Simulation summary

gas-phase dissociative electron attachment e⁻ + Te(SiMe3)Cl → Te(SiMe3) + Cl⁻; ωB97M-V//ωB97X-D3(BJ) (remark: not checked against measurements); thermochemical threshold energy at 0 K -0.99 eV
loss of Cl⁻ from WCl₃(NH₂) on gas-phase electron attachment to leave neutral WCl₂(NH₂); CCSD(T)//ωB97X-D3(BJ) (remark: not checked against measurements); thermochemical threshold energy at 0 K 0.16 eV
gas-phase dissociative ionization e⁻ + HfH(vinyl)3 → HfH(vinyl)2 + C2H3⁺ + 2 e⁻; ωB97M-V//ωB97X-D3(BJ) (remark: not checked against measurements); thermochemical threshold energy at 0 K 12.24 eV
dissociative electron ionisation of an isolated InFI molecule giving neutral InF, I⁺ and 2 outgoing electrons; PBE0-D3(BJ)//ωB97X-D3(BJ) (remark: not checked against measurements); thermochemical threshold energy at 0 K 11.22 eV
dissociative electron ionisation of an isolated GaCl(PH₃) molecule giving neutral Ga(PH₃), Cl⁺ and 2 outgoing electrons; CCSD(T)//ωB97X-D3(BJ) (remark: not checked against measurements); thermochemical threshold energy at 0 K 17.57 eV
the gas-phase ion-pair formation e⁻ + InMe2Cl → InMe2⁺ + Cl⁻ + e⁻; B2GP-PLYP-D3(BJ)//ωB97X-D3(BJ) (remark: not checked against measurements); thermochemical threshold energy at 0 K 6.57 eV
gas-phase ion-pair formation e⁻ + B(OEt)2 → B(OEt)⁻ (as loosely held pieces) + OEt⁺ (rearranged) + e⁻; PBE0-D3(BJ)//ωB97X-D3(BJ) (remark: not checked against measurements); thermochemical threshold energy at 0 K 9.24 eV
gas-phase dissociative electron attachment e⁻ + MgEt(NH2) → MgEt + NH2⁻; B2GP-PLYP-D3(BJ)//ωB97X-D3(BJ) (remark: not checked against measurements); thermochemical threshold energy at 0 K 2.88 eV
electron-impact ion-pair formation from gas-phase GeCl₂Br giving GeClBr⁺ and Cl⁻; r²SCAN-D4//ωB97X-D3(BJ) (remark: not checked against measurements); thermochemical threshold energy at 0 K 8.34 eV
the gas-phase dissociative ionization e⁻ + PH2(OEt) → PH2⁺ + OEt + 2 e⁻; PBE0-D3(BJ)//ωB97X-D3(BJ) (remark: not checked against measurements; a structure keeps a stray imaginary mode); thermochemical threshold energy at 0 K 13.15 eV
loss of Cl⁻ from RuCl₂(CO) on gas-phase electron attachment to leave neutral RuCl(CO); PBE0-D3(BJ)//ωB97X-D3(BJ) (remark: not checked against measurements; a ground state's spin is unsure); thermochemical threshold energy at 0 K -0.09 eV
gas-phase ion-pair formation e⁻ + SeH(NEtMe) → SeH⁻ + NEtMe⁺ (rearranged) + e⁻; PBE0-D3(BJ)//ωB97X-D3(BJ) (remark: not checked against measurements); thermochemical threshold energy at 0 K 5.12 eV
dissociative electron capture by gaseous As(SiH₃)₂ to form the As(SiH₃)⁻ anion and neutral SiH₃; PBE0-D3(BJ)//ωB97X-D3(BJ) (remark: not checked against measurements); thermochemical threshold energy at 0 K 1.11 eV
gas-phase dissociative ionization e⁻ + SiMe3(OH) → SiMe3⁺ + OH + 2 e⁻; r²SCAN-D4//ωB97X-D3(BJ) (remark: not checked against measurements); thermochemical threshold energy at 0 K 11.65 eV
gas-phase electron-impact dissociative ionization e + SbH₂Cl → SbH₂⁺ + Cl + 2e; B2GP-PLYP-D3(BJ)//ωB97X-D3(BJ) (remark: not checked against measurements); thermochemical threshold energy at 0 K 11.77 eV
dissociative electron capture by gaseous AlH₂(NH₂) to form the AlH₂⁻ anion and neutral NH₂; B2GP-PLYP-D3(BJ)//ωB97X-D3(BJ) (remark: not checked against measurements); thermochemical threshold energy at 0 K 3.70 eV
gas-phase dissociative ionization e⁻ + C5Me5 → C9H12⁺ (SMILES CC1=C(C)C(C)=C(C)[C]1) + CH3 + 2 e⁻, parent molecule: pentamethylcyclopentadienyl radical; B2GP-PLYP-D3(BJ)//ωB97X-D3(BJ) (remark: not checked against measurements; a ground state's spin is unsure); thermochemical threshold energy at 0 K 11.50 eV
gas-phase electron-impact dissociative ionization e + TeS₂ → TeS⁺ + S + 2e; PBE0-D3(BJ)//ωB97X-D3(BJ) (remark: not checked against measurements); thermochemical threshold energy at 0 K 11.34 eV
electron-impact ion-pair formation from gas-phase SnH₂F₂ giving SnH₂F⁺ and F⁻; PBE0-D3(BJ)//ωB97X-D3(BJ) (remark: not checked against measurements); thermochemical threshold energy at 0 K 9.76 eV
electron-impact ion-pair formation from gas-phase AlH(SH) giving Al(SH)⁺ and H⁻; r²SCAN-D4//ωB97X-D3(BJ) (remark: not checked against measurements); thermochemical threshold energy at 0 K 9.68 eV
gas-phase dissociative electron attachment e⁻ + RuCpMe → RuMe + Cp⁻; CCSD(T)//ωB97X-D3(BJ) (remark: not checked against measurements; some of this molecule's thresholds have a large triples correction); thermochemical threshold energy at 0 K 2.43 eV
gas-phase dissociative ionization e⁻ + MoCl5(NMe3) → MoCl4(NMe3) + Cl⁺ + 2 e⁻; ωB97M-V//ωB97X-D3(BJ) (remark: not checked against measurements); thermochemical threshold energy at 0 K 14.36 eV
dissociative electron capture by gaseous Pd(OH)₂ to form the Pd(OH)⁻ anion and neutral OH; B2GP-PLYP-D3(BJ)//ωB97X-D3(BJ) (remark: not checked against measurements); thermochemical threshold energy at 0 K 0.89 eV
gas-phase electron-impact dissociative ionization e + NbOBr → NbBr⁺ + O + 2e; ωB97M-V//ωB97X-D3(BJ) (remark: not checked against measurements); thermochemical threshold energy at 0 K 14.54 eV
the gas-phase dissociative electron attachment e⁻ + WO(NH2)2 → WO(NH2)⁻ + NH2; CCSD(T)//ωB97X-D3(BJ) (remark: not checked against measurements; some of this molecule's thresholds have a large triples correction; a ground state's spin is unsure); thermochemical threshold energy at 0 K 3.31 eV
gas-phase dissociative electron attachment e⁻ + Hf(SiMe3)Cl3 → Hf(SiMe3)Cl2⁻ + Cl; PBE0-D3(BJ)//ωB97X-D3(BJ) (remark: not checked against measurements; a ground state's spin is unsure); thermochemical threshold energy at 0 K 4.31 eV
electron-attachment-induced fragmentation of vapor-phase C₂HF into C₂F⁻ and neutral H, parent molecule: fluoroacetylene; B2GP-PLYP-D3(BJ)//ωB97X-D3(BJ) (remark: not checked against measurements); thermochemical threshold energy at 0 K 2.53 eV
electron-impact ion-pair formation from gas-phase CuCl₂ giving CuCl⁺ and Cl⁻; r²SCAN-D4//ωB97X-D3(BJ) (remark: not checked against measurements); thermochemical threshold energy at 0 K 9.46 eV
gas-phase dissociative ionization e⁻ + Ti(NH2)2(NMe2) → Ti(NH2)(NMe2) + NH2⁺ + 2 e⁻; CCSD(T)//ωB97X-D3(BJ) (remark: not checked against measurements; a structure keeps a stray imaginary mode); thermochemical threshold energy at 0 K 15.39 eV
gas-phase dissociative electron attachment e⁻ + BCl2(NHMe) → BCl2⁻ + NHMe; r²SCAN-D4//ωB97X-D3(BJ) (remark: not checked against measurements); thermochemical threshold energy at 0 K 4.14 eV
gas-phase dissociative ionization e⁻ + GeHMe2Cl → GeHMeCl + CH3⁺ + 2 e⁻; B2GP-PLYP-D3(BJ)//ωB97X-D3(BJ) (remark: not checked against measurements); thermochemical threshold energy at 0 K 13.15 eV
gas-phase dissociative ionization e⁻ + TeCl(OiPr) → TeCl⁺ + OiPr + 2 e⁻; r²SCAN-D4//ωB97X-D3(BJ) (remark: not checked against measurements); thermochemical threshold energy at 0 K 10.95 eV